First-principles data

Crystal  Symmetry  Theory  Volume per atom [A^3/atom]
Rh3AsP  I212121  PET-OMat-S (machine-learned potential)  15